First-principles data

At the r2SCAN+rVV10 level, a Co atom (in C7H5CoO2; bonded to 7 C) of reacted CoCp(CO)2 (turned into C7H7CoNO2 (with NH2 from the slab, on Hf)) on aminated (001) surface of monoclinic HfO2 with 3.8 bridging NH2 and 3.8 bridging OH groups per nm² (coverage 0.95 × 10¹⁴ cm⁻²) (remark: the surface is metastable, as it has a lower form; other products may be lower) shows a min. Co-C bond distance of 1.67 angstrom, a longest Co-C bond distance of 2.11 angstrom and a height relative to the topmost heavy atom of the surface before adsorption of 2.2 angstrom.